| Compound | Space group | Theory | Result |
|---|---|---|---|
| Fe1 Mn3 N4 | I-42m, No. 121 | r²SCAN | spectral position of the reflectivity minimum 650 nm; dip reflectance 40 % |
| ZrAsP | Pnma | r²SCAN | formation energy per atom -0.98 eV atom⁻¹ |
| NaTlAg2Te2 | P-3m1 | r2SCAN shifted to the HSE06 gap with spin–orbit coupling | n⊥c (λ = 589 nm) 3.71; index of refraction for c-polarized light (589 nm) 3.46 |
| Cl6 Co1 Rb1 Rh1 | C2, No. 5 | r2SCAN+U+rVV10 | magnetic moment on the cobalt atom 2.67 μ_B |